First-principles data

the reaction Ru(C6H6)(chd)(g) + 12 HCOOH(g) → Ru(s) + 24 CO(g) + 19 H2(g), chd: 1,3-cyclohexadiene by optB88-vdW//rev-vdW-DF2 (remark: this method missed its lab check, putting depositions too far uphill) -> ΔE_rxn (electronic) 26.56 eV, free energy of reaction, ΔGr, at 200 °C and a partial pressure of 1 bar for each gas 1.54 eV, free energy of reaction, ΔGr, at 300 °C and a partial pressure of 1 bar for each gas -2.64 eV, free energy of reaction, ΔGr, at 400 °C and a partial pressure of 1 bar for each gas -6.84 eV
reaction Rh(CH2CHCH2)(CO)2(g) + 6 HCOOH(g) → Rh(s) + 11 CO(g) + 11/2 H2(g) + 3 H2O(g) by r²SCAN+rVV10//rev-vdW-DF2 (remark: this method missed its lab check, putting depositions too far uphill) -> ΔE_rxn (electronic) 11.64 eV, free energy of reaction, ΔGr, at 200 °C and a partial pressure of 1 bar for each gas 1.70 eV, free energy of reaction, ΔGr, at 300 °C and a partial pressure of 1 bar for each gas -0.02 eV, free energy of reaction, ΔGr, at 400 °C and a partial pressure of 1 bar for each gas -1.74 eV
the reaction MoCl4(g) + 2 H2O(g) → Mo(s) + O2(g) + 4 HCl(g) by r²SCAN+rVV10//rev-vdW-DF2 (remark: this method missed its lab check, putting depositions too far uphill) -> ΔE_rxn (electronic) 5.80 eV, free energy of reaction, ΔGr, at 200 °C and a partial pressure of 1 bar for each gas 4.36 eV, free energy of reaction, ΔGr, at 300 °C and a partial pressure of 1 bar for each gas 4.13 eV, free energy of reaction, ΔGr, at 400 °C and a partial pressure of 1 bar for each gas 3.90 eV
reaction Ir(MeCp)(cod)(g) + 9/2 CH3CH2OH(g) → Ir(s) + 9/2 CH3CHO(g) + 7 C2H4(g), cod: 1,5-cyclooctadiene by RPBE//rev-vdW-DF2 (remark: this method missed its lab check, putting depositions too far uphill) -> ΔE_rxn (electronic) 3.61 eV, free energy of reaction, ΔGr, at 200 °C and a partial pressure of 1 bar for each gas -2.37 eV, free energy of reaction, ΔGr, at 300 °C and a partial pressure of 1 bar for each gas -3.44 eV, free energy of reaction, ΔGr, at 400 °C and a partial pressure of 1 bar for each gas -4.51 eV